DFT results

tetragonal CeB4 (P4/mbm) by SCAN -> spin moment of Ce 0.45 μB
tetragonal LaOBr (P4/nmm) by rVV10 -> energy of formation -3.1 eV per atom